Q: What does DFT (LDA) give for Sn2SiGeO8 (I-4m2)?
A: The electron effective mass m* is 0.23 mₑ.

Task: estimate the DFT-r2SCAN result for In2LuAlS6 (R3).
Answer: electron effective mass m* 0.26 mₑ

Task: estimate the r²SCAN+D3(BJ)-ATM result for NaAgCdGeSe4 (I-4).
Answer: electron effective mass m* 0.16 mₑ

Task: estimate the DFT-r2SCAN result for Li2CdSnTe3Se (Cm) (remark: doubtful).
Answer: electron effective mass m* 0.26 mₑ

Q: What does DFT-HSE06 give for Ba4AsBiO (I4mm)?
A: The electron effective mass m* is 0.25 mₑ.

Q: What does WC give for TiSiC2 (P3m1) (remark: doubtful)?
A: The electron effective mass m* is 0.26 mₑ.

Q: What does MVS give for SiTeS4 (P2/m)?
A: The electron effective mass m* is 0.28 mₑ.

Q: What does LAK give for Ge2O3 (P21/c)?
A: The electron effective mass m* is 0.90 mₑ.

Task: estimate the r²SCAN+SOC result for CsNa2SbSe4 (I-42m).
Answer: electron effective mass m* 0.82 mₑ

Task: estimate the rVV10 result for BiSb3Se4Te2 (R3m) (remark: doubtful: the gap is so narrow that the bands may be inverted).
Answer: electron effective mass m* 0.10 mₑ

Q: What does DFT-PBEsol give for Zn6S2SeTe3 (P3m1) (remark: doubtful: the gap is so narrow that the bands may be inverted)?
A: The electron effective mass m* is 0.10 mₑ.

Q: What does DFT-PBEsol give for Cs2TlInBr4 (P2/m)?
A: The electron effective mass m* is 0.44 mₑ.

Task: estimate the r²SCAN+rVV10 result for Na2PbGeCl6 (R3).
Answer: electron effective mass m* 0.93 mₑ

Q: What does HSE06+D3(BJ) give for ZrSn3SSe7 (P3m1)?
A: The electron effective mass m* is 0.42 mₑ.

Q: What does WC give for NaK3ZrSe4 (P-43m)?
A: The electron effective mass m* is 0.91 mₑ.

Task: estimate the DFT-PBEsol result for MgAg2GeS4 (I-4).
Answer: electron effective mass m* 0.17 mₑ

Task: estimate the DFT-r2SCAN result for Cu2HfBr6 (R-3).
Answer: electron effective mass m* 1.03 mₑ

Q: What does DFT-PBEsol give for Pb3Ge2Se2Te3 (R3m)?
A: The electron effective mass m* is 0.13 mₑ.

Q: What does DFT-r2SCAN give for Na2InGaH4 (Amm2) (remark: doubtful)?
A: The electron effective mass m* is 0.33 mₑ.

Q: What does DFT-PBEsol give for NaFe2IO6 (R3) (remark: doubtful)?
A: The electron effective mass m* is 3.31 mₑ.

Task: estimate the DFT-PBEsol result for LaTlOSe2 (Aem2).
Answer: electron effective mass m* 1.08 mₑ

Q: What does TASK give for Cs3PS4 (I-43m)?
A: The electron effective mass m* is 1.12 mₑ.

Q: What does DFT-PBEsol give for RbMg4P2As (P4/mmm)?
A: The electron effective mass m* is 0.36 mₑ.

Task: estimate the BEEF-vdW result for BiSbTi4O11 (Cm).
Answer: electron effective mass m* 1.65 mₑ

Task: estimate the DFT-r2SCAN result for LuInP2O8 (I-4m2).
Answer: electron effective mass m* 0.51 mₑ

Task: estimate the DFT-PBEsol result for Ca2Sb2O7 (P-1).
Answer: electron effective mass m* 0.39 mₑ

Q: What does DFT-r2SCAN give for Be4CdSSe4 (Imm2) (remark: doubtful)?
A: The electron effective mass m* is 0.38 mₑ.

Q: What does DFT-PBEsol give for Mg2CdZnSe4 (P-4m2)?
A: The electron effective mass m* is 0.13 mₑ.

Q: What does DFT-r2SCAN give for B4PAs2Sb (R3m)?
A: The electron effective mass m* is 0.30 mₑ.

Task: estimate the DFT-HSE06 result for ScSbCo2O6 (R3) (remark: not the ground state).
Answer: electron effective mass m* 0.62 mₑ

Q: What does DFT (LDA) give for Lu2H2ClI3 (P3m1)?
A: The electron effective mass m* is 0.67 mₑ.

Task: estimate the DFT-r2SCAN result for KRb3BrCl3F4 (Amm2).
Answer: electron effective mass m* 1.58 mₑ